Computed values

crystal, space group, case, method, remark, result
Sc2Co3Cu4, Fmmm, -, r2SCAN, -, net magnetic moment μ 0.37 μ_B/atom
CaAl4, I4/mmm, "Sc on the Ca site, 1 in 9", r2SCAN, -, DOS near EF (about ±0.4 eV) 0.361 states/eV per atom
PtPdV6Si3Ge, Pm, -, HISS, doubtful: it includes the strain energy of another functional's geometry, ΔE_mix vs. Pm PtPdV6Si4 and Pm PtPdV6Ge4 3.145 meV/atom
Ca2Pd6Sb, C2/m, "(1 0 0)-oriented surface, 9.5 Å film", HSE06, -, DOS near EF (about ±0.2 eV) 0.360 states/eV per atom
FeCo3, P-3m1, "Ru on the Fe site, 12.5% Ru", PBEsol+DMFT, -, largest long-lived d-shell local moment in the paramagnetic state 0.648 μ_B; largest instantaneous d-electron local moment 1.912 μ_B
Sc2Ti2Sn2O, I4/mmm, "(1 0 0)-oriented surface, 10.3 Å film", HSE06, -, computed energy band gap 0.00 eV
InGa4Bi, -, "(11-20) thin film, about 7 Å thick, with Ge for the outermost Ga", N12, -, DOS near EF (about ±0.2 eV) 0.530 states/eV per atom
Ti3C2Si, P63/mmc, "Lu on the Ti site (6-fold site), 1 in 24", PBEsol, -, DOS near EF (about ±0.4 eV) 0.297 states/eV per atom